wurtzite AlN with Mg on 16.7% of the cation sites and Zr on 16.7% of the cation sites ((0001) film at +3% biaxial strain, one quasi-random Al32Mg8Zr8N48 cell, uniform polarization reversal through the layered hexagonal structure) was studied in r²SCAN (remark: not checked against measurements), where its switching barrier equals 99.9 meV per formula unit, its energy of the reversed state relative to the start, with the dopants left in place equals -5.7 meV per formula unit and its spontaneous polarization (half the charge switched along c) equals 95.3 μC/cm². wz-GaN:Be,Ge with 16.7% Be and 16.7% Ge as percentages of all cation sites (stress-free, one quasi-random Ga32Be8Ge8N48 cell, uniform polarization reversal through the layered hexagonal structure) was studied in HSE06 on r²SCAN+rVV10 geometries (remark: not checked against measurements), where its switching barrier equals 466.8 meV per formula unit. Within r²SCAN, wurtzite Al0.67Sc0.33N with substitutional Zn (4.17% of cations) and substitutional O (4.17% of anions) (stress-free, one quasi-random Al30Sc16Zn2N46O2 cell, lowest unconstrained path found for polarization reversal in 48 formula units) (remark: not checked against measurements) is found to have a switching barrier of 62.9 meV per formula unit. Within LDA, Hf0.75Zr0.25O2 (Pca2₁) doped with Si at 6.25% of the cation sublattice (stress-free, one quasi-random Hf23Zr7Si2O64 cell, uniform polarization reversal with the polar and spacer layers swapping roles) (remark: not checked against measurements) is found to have a switching barrier of 72.4 meV per formula unit, an energy of the reversed state relative to the start, with the dopants left in place of 0.3 meV per formula unit and a spontaneous polarization (half the charge switched along c) of 45.2 μC/cm².